First-principles data

HfGeO4 (#119), at the lattice parameters of HfTiO4 by PET-OMat-S (machine-learned potential) => elastic constant C44 52.64 GPa, Poisson's ratio (Hill average) 0.324, longitudinal speed of sound in a polycrystal 5.860 km/s, transverse speed of sound in a polycrystal 2.992 km/s, elastic Debye temperature 425.1 K
TiNiSi (F-43m) by DFT (PBE) => elastic constant C44 103.3 GPa, Poisson's ratio (Hill average) 0.254, longitudinal speed of sound in a polycrystal 7.423 km/s, transverse speed of sound in a polycrystal 4.264 km/s, elastic Debye temperature 578.7 K
LaScCO (#160) by MACE-MPA-0 (machine-learned potential) => elastic constant C44 57.90 GPa, Poisson's ratio (Hill average) 0.266, longitudinal speed of sound in a polycrystal 5.829 km/s, transverse speed of sound in a polycrystal 3.292 km/s, elastic Debye temperature 439.3 K
In2SbP (P-4m2) by revPBE (remark: doubtful) => elastic constant C44 28.51 GPa, Poisson's ratio (Hill average) 0.291, Vickers hardness (empirical estimate) 3.100 GPa, longitudinal speed of sound in a polycrystal 3.747 km/s, transverse speed of sound in a polycrystal 2.034 km/s, elastic Debye temperature 212.8 K
TaCdSe2 (#187) by SevenNet-0 (machine-learned potential) => elastic constant C44 14.59 GPa, Poisson's ratio (Hill average) 0.322
CoIrSi4 (R-3m) by PET-OMat-S (machine-learned potential) => elastic constant C44 56.90 GPa, Poisson's ratio (Hill average) 0.355, longitudinal speed of sound in a polycrystal 5.731 km/s, transverse speed of sound in a polycrystal 2.715 km/s, elastic Debye temperature 374.9 K
ScBiMn2O6 (R3) by PET-OMat-S (machine-learned potential) => elastic constant C44 59.65 GPa, Poisson's ratio (Hill average) 0.299, longitudinal speed of sound in a polycrystal 5.701 km/s, transverse speed of sound in a polycrystal 3.051 km/s, elastic Debye temperature 440.6 K
Y2ScInN4 (R3m) by SevenNet-l3i5 (machine-learned potential) => elastic constant C44 80.10 GPa
LuNaSSe (#109) by PET-MAD-S 1.6 (machine-learned potential) => elastic constant C44 32.36 GPa, Poisson's ratio (Hill average) 0.207, longitudinal speed of sound in a polycrystal 4.304 km/s, transverse speed of sound in a polycrystal 2.616 km/s, elastic Debye temperature 305.2 K
MoZrCrN3 (#156) by MACE-MPA-0 (machine-learned potential) (remark: not the ground state) => elastic constant C44 92.31 GPa, highest zone-centre vibration of the computed cell 475.2 cm⁻¹, Poisson's ratio (Hill average) 0.351, longitudinal speed of sound in a polycrystal 6.517 km/s, transverse speed of sound in a polycrystal 3.125 km/s, elastic Debye temperature 479.9 K
MnFePt3Ni3 (P4mm) by MACE-MPA-0 (machine-learned potential) => elastic constant C44 118.5 GPa
In2GaYN4 (#82) by SevenNet-l3i5 (machine-learned potential) => elastic constant C44 61.29 GPa, Poisson's ratio (Hill average) 0.354, longitudinal speed of sound in a polycrystal 5.720 km/s, transverse speed of sound in a polycrystal 2.718 km/s, elastic Debye temperature 365.5 K